Simulation summary

Rb2LiRhBr6(11-20) slab (space group P-3m1), 14.5 Å thin film | GGA-PBEsol | surface energy: 0.15 J/m²
Mg3CdSn2O8 (space group C2/m), neutral magnesium vacancy (4-fold site), 28-atom cell, chemical potentials of the pure elements | GGA-PBEsol (remark: doubtful) | formation energy: 8.09 eV
RuIr3 (space group P6_3/mmc), substitutional manganese on the ruthenium site, 1 in every 6 substituted | r²SCAN | density of states within about 0.4 eV of the Fermi level: 1.014 states/eV per atom | spin polarisation near the Fermi level: 2.08 % | net spin moment of the cell: 2.723 μB | largest spin moment on one atom: 3.680 μB
Na3SbCo2O6(010) slab (space group C2/m), 4.5 Å thin film | BLYP | largest spin moment on one atom: 2.457 μB